Q: What does DFT (r2SCAN) give for the B_C defect (site 2 of 6) in SnSi5C6 (space group P3m1) (1 out of 24)?
A: The substitution energy is 2.0 eV.

Q: What does rev-vdW-DF2 give for the Ga_W defect in NbWS2Te2 (space group P-6m2) (1 out of 4) (remark: doubtful)?
A: The substitution energy is 1.2 eV.

Task: estimate the DFT-PBEsol result for the Sr_Y defect in YAlO3 (space group Imma) (1 out of 8).
Answer: substitution energy 3.9 eV

Task: estimate the DFT (r2SCAN) result for Zn substituting for Ag (site 3 of 3) in Ag3Sb (space group Pmm2) (1 in 24) (remark: doubtful: it includes the strain energy of another functional's geometry).
Answer: substitution energy 0.1 eV